crystal	symmetry	case	functional	remark	result
MnFe5CoGe	P2/m, #10	biaxial ε∥ = +2%, (100) plane	DFT (r2SCAN)	-	maximum distance from Mn to its first-shell neighbors 2.962 angstrom; relative change in the (100) interplanar spacing -0.865 %
In2Cu3	R-3m, #166	-	PET-OMat-S (machine-learned potential)	without LO-TO splitting	highest Γ-point phonon frequency 220 1/cm
MgHg3S4	R3m, #160	biaxial ε∥ = +2.4%, (0001) plane	hybrid DFT (HSE06)	-	calculated lowest direct band-gap energy E_dir 0.882 eV; strain energy 9.159 meV atom⁻¹; average of the two in-plane principal stresses (tension taken as positive) 2.433 GPa
K2RuO2F4	C2/m, #12	-	DFT (r2SCAN)	-	formation energy per atom -2.2 eV per atom
In5As2Sb3	Imm2, #44	-	DFT (r2SCAN)	-	formation energy per atom -0.3 eV per atom
HfTaO4	P4/nmm, #129	-	LAK	-	average DOS within approximately ±0.4 eV of the Fermi level 0.670 states/eV per atom
Mn6S3SeTe2	Cm, #8	-	PET-OMat-S (machine-learned potential)	-	polycrystalline shear modulus in the Voigt-Reuss-Hill approximation 11.99 GPa; VRH Young's modulus 32.65 GPa; ν_VRH 0.361; longitudinal sound velocity vl (polycrystalline) 3.682 km/s; polycrystalline shear wave velocity 1.716 km/s; θD^el 194.6 K
Ti2TaMoS8	Pmm2	-	r2SCAN+rVV10	-	crystal density 4.543 g/cm^3; avg. NN distance rNN 2.430 angstrom; a-axis lattice constant 3.297 angstrom; b-axis length 12.20 angstrom; c 5.716 angstrom; ⟨d⟩ from the Ta site to its 6 NNs 2.457 angstrom